{"compound": "Mg5CdTeS2Se3", "space_group": "#25", "method": "revTPSS", "remark": "doubtful: it includes the strain energy of another functional's geometry", "ΔE_mix vs. Pmm2 Mg5CdS3Se3 and Pmm2 Mg5CdTe3Se3 [meV atom⁻¹]": 22.39}